Calculated properties

MS1 gives trigonal C4 Ge2 Pb1 Si5 [P3m1, No. 156] a calculated band gap of 0.0 eV.